Simulation summary

An O atom (of a hydroxyl; neighbours Zn at 1.94 Å (which has 4 O), In at 2.14 Å (6 O), Zn at 2.14 Å (5 O); H at 0.986 Å; 0.99 Å from the defect) at interstitial H (charge +1; as a hydroxyl; nearest metals In at 2.4 Å, Zn at 2.5 Å, Zn at 2.6 Å, In at 2.6 Å and Ga at 2.7 Å) in InGaZnO4 in the amorphous state was studied in r2SCAN ΔSCF (remark: a learned potential made the glass; without the cell's charged background, about 0.2 eV higher per unit of positive charge), where its O 1s core-level binding energy shift relative to the O average in the defect-free film equals 1.64 eV.
Within HSE06 ΔSCF on r2SCAN+rVV10 geometries, an O atom (in Cl2HOSi; bonded to H and Si; donating an H bond to O) of the adsorbed product of the step O-SiCl3* + H2O → O-SiCl2(OH)* + HCl (earlier: SiCl4 binds at O-H and loses Cl as HCl) on amorphous SiO2 with 4.1 OH per nm² (coverage 0.69 per nm²) (remark: not checked against measurements; one small patch, and a learned potential made the glass; the surface is metastable, as it has a lower form; the product may have lower forms) is found to have a ΔEB(O 1s) relative to O bound to 2 H in H2O(g) of -1.60 eV.
Within PBEsol ΔSCF on r2SCAN+rVV10 geometries, an O atom (bonded to C) of intact adsorbed tricarbonyl(2,3-dimethylbutadiene)ruthenium on Mo(110)-(2×1)-O (θ = 1/2, 3-fold hollow sites) (surface concentration Γ = 0.89 nm⁻²) (remark: not checked against measurements; at best metastable, as a reacted form is lower) is found to have a vacuum-referenced O 1s BE shift (WF of the adsorbate-free surface added) from O bound to C in Ru(DMBD)(CO)3 vapor of -1.20 eV.
Within PBEsol ΔSCF on HSE06 geometries, an O atom (bonded to 2 Si at 1.61 to 1.68 Å with an angle of 134°; 3.3 Å from the defect's centre; 0.8 Å into the amorphous SiO2 from the interface) at a Si dangling bond (backed by three Si) (charge -1; 0.6 Å into the Si from the interface) in a stack of SiO2 on Si(001) (model 3) (remark: atoms' shifts narrowly missed their lab check; one small model of the interface) is found to have an O 1s binding energy shift with respect to the same atom without the defect of -0.49 eV, an initial-state contribution to the O 1s core-level shift relative to the same atom without the defect of -0.49 eV and a final-state (screening) contribution to the O 1s binding energy shift relative to the same atom in the defect-free structure of 0.00 eV.
An O atom (of a hydroxyl; neighbours Zn at 2.01 Å (which has 4 O), In at 2.29 Å (6 O), In at 2.40 Å (5 O); H at 0.993 Å; 0.99 Å from the defect) at interstitial H (charge +1; as a hydroxyl; nearest metals Zn at 2.3 Å, Zn at 2.3 Å, In at 2.6 Å, Ga at 2.8 Å and In at 3.0 Å) in amorphous In-Ga-Zn-O (In:Ga:Zn = 2:1:1) was studied in LAK ΔSCF on r2SCAN geometries (remark: a learned potential made the glass; without the cell's charged background, about 0.2 eV higher per unit of positive charge), where its O 1s core-level binding energy shift relative to the O average in the defect-free film equals 1.91 eV.
Within LAK ΔSCF on r2SCAN geometries, an O atom (of a hydroxyl; neighbours Ga at 1.94 Å (which has 4 O), Zn at 2.06 Å (4 O); H at 0.972 Å; 0.97 Å from the defect) at interstitial H (charge +1; as a hydroxyl; nearest metals Ga at 2.4 Å, Zn at 2.7 Å, Zn at 2.8 Å, Zn at 2.9 Å and Ga at 3.0 Å) in amorphous In-Ga-Zn-O (In:Ga:Zn = 3:1:1) (remark: a learned potential made the glass; without the cell's charged background, about 0.2 eV higher per unit of positive charge) is found to have an O 1s core-level binding energy shift relative to the O average in the defect-free film of 2.03 eV.
Within LAK ΔSCF on r2SCAN geometries, an O atom (neighbours In at 2.05 Å (which has 5 O), In at 2.07 Å (5 O), In at 2.14 Å (4 O); 2.44 Å from the defect) at an O vacancy (charge 0; the missing O was bonded to 4 In; nearest metals In at 1.6 Å, In at 2.0 Å, In at 2.2 Å, In at 2.6 Å and Ga at 3.7 Å) in amorphous In-Ga-Zn-O (In:Ga:Zn = 4:1:1) (remark: not checked against measurements; a learned potential made the glass; it may ionize in a larger cell) is found to have an O 1s core-level binding energy shift relative to the O average in the defect-free film of -0.41 eV.
An O atom (neighbours Zn at 1.96 Å (which has 4 O), In at 2.12 Å (4 O), In at 2.19 Å (6 O), In at 2.56 Å (6 O); 2.78 Å from the defect) at an O vacancy holding one H (charge +1; as H on metal; the missing O was bonded to 3 In; nearest metals In at 1.8 Å, In at 2.1 Å, In at 3.5 Å, In at 3.6 Å and In at 3.6 Å) in In-Zn-O in the amorphous phase (In:Zn at. ratio 2:1) was studied in LAK ΔSCF on r2SCAN geometries (remark: not checked against measurements; a learned potential made the glass; includes a lasting rearrangement of the glass; without the cell's charged background, about 0.2 eV higher per unit of positive charge), where its O 1s core-level binding energy shift relative to the O average in the defect-free film equals -0.05 eV.